First-principles data

At the ωB97X-D3(BJ) level, the bimolecular oxidative-addition reaction between RhCl(CO)(g) and SiH4(g) producing RhH(SiH3)Cl(CO)(g) shows a Hirshfeld charge q_Rh in reactant 1 of 0.40 e, a Si–H interatomic distance for the bond undergoing reaction in the second reactant of 1.48 Å, a Mayer bond order in reactant 2 of the Si–H bond involved in the reaction of 0.96 and a Hirshfeld charge on Si in the second reactant of 0.29 e. At the ωB97X-D3(BJ) level, the gas-phase oxidative addition Rh(C2H4)(acac) + SiH4 → RhH(C2H4)(SiH3)(acac) (acac: acetylacetonate) shows a Hirshfeld charge q_Rh in reactant 1 of 0.33 e, a Si–H interatomic distance for the bond undergoing reaction in the second reactant of 1.48 Å, a Mayer bond order in reactant 2 of the Si–H bond involved in the reaction of 0.96 and a Hirshfeld charge on Si in the second reactant of 0.29 e. At the ωB97X-D3(BJ) level, the gas-phase oxidative addition Rh(EtCp) + NH3 → RhH(EtCp)(NH2) shows a Hirshfeld charge q_Rh in reactant 1 of 0.23 e, a N–H interatomic distance for the bond undergoing reaction in the second reactant of 1.01 Å, a Mayer bond order in reactant 2 of the N–H bond involved in the reaction of 1.00 and a Hirshfeld charge on N in the second reactant of -0.33 e. According to ωB97X-D3(BJ), the gas-phase oxidative addition RhCp(CO) + CH3CH2I → Rh(C2H5)CpI(CO) has a Hirshfeld charge q_Rh in reactant 1 of 0.22 e, a C–I interatomic distance for the bond undergoing reaction in the second reactant of 2.13 Å, a Mayer bond order in reactant 2 of the C–I bond involved in the reaction of 1.03 and a net atomic charge of the reacting C in reactant 2 by Hirshfeld partitioning of -0.08 e.